With r²SCAN+D3(BJ)-ATM, we obtain for ZrZnO3 (Pnma) an electron effective mass m* of 0.44 m₀.